Task: estimate the r2SCAN + harmonic transition-state theory result for a dangling bond on a Si atom back-bonded to three Si, near the interface between SiO2 and Si-strained Si0.75Ge0.25(001) (0.8 Å into the Si0.75Ge0.25 from interface 2, total charge 0, reaction: Si• + H2O → Si-OH + H) (remark: one path at one site in one model; the bonds that change differ from those named; the released atom ends up bonded, not free; the reactants have a lower arrangement; only H's modes are counted; no tunnelling; not checked against measurements).
Answer: forward H/D kinetic isotope effect at 125 °C 6.1 and forward H/D kinetic isotope effect at 400 °C 3.0

Q: What does r2SCAN + harmonic transition-state theory give for a Si dangling bond (backed by three Si, a model of the Pb1 centre) near the interface of SiO2 on Si(001) (0.6 Å into the Si from interface 2, total charge 0, reaction: Si-H + H2O → Si-OH + H2) (remark: one path at one site in one model; only H's modes are counted; no tunnelling; not checked against measurements)?
A: The forward H/D kinetic isotope effect at 125 °C is 5.3 and the forward H/D kinetic isotope effect at 400 °C is 2.8.

Task: estimate the r2SCAN + harmonic transition-state theory result for a carbon dangling bond (C on a top-layer Si site, with three C neighbors) near the interface between SiO2 and the polar faces of 4H-SiC (model 4) (0.9 Å into the 4H-SiC from interface 1, the Si face, (0001), of 4H-SiC against SiO2, total charge 0, reaction: C• + HF → C-F + H) (remark: one path at one site in one model; only H's modes are counted; no tunnelling; not checked against measurements).
Answer: forward H/D kinetic isotope effect at 125 °C 6.9, forward H/D kinetic isotope effect at 400 °C 3.1, ratio of reverse rate constants for H and D, kr(H)/kr(D), at 125 °C 1.4 and ratio of reverse rate constants for H and D, kr(H)/kr(D), at 400 °C 1.4

Q: What does r2SCAN + harmonic transition-state theory give for host O atom near the interface of a-HfO2 on a-InGa3Zn2O8 (2.0 Å into the amorphous HfO2 from interface 2, total charge +1, reaction: O-H → H on another O, sought towards the channel's middle) (remark: one path at one site in one model; only H's modes are counted; no tunnelling; not checked against measurements)?
A: The forward H/D kinetic isotope effect at 125 °C is 2.0, the forward H/D kinetic isotope effect at 400 °C is 1.6, the ratio of reverse rate constants for H and D, kr(H)/kr(D), at 125 °C is 3.5 and the ratio of reverse rate constants for H and D, kr(H)/kr(D), at 400 °C is 2.3.